Computed values

Co2Ni2Cu (R-3m), (10-11) surface, 6.4 Å film
functional: EAM (force field)
surface energy σ: 2.06 J/m²

3R-copper indium oxide, (112̄0) face, 5.0 Å thick layer
functional: vdW-DF-cx
electron affinity (EA): 4.35 eV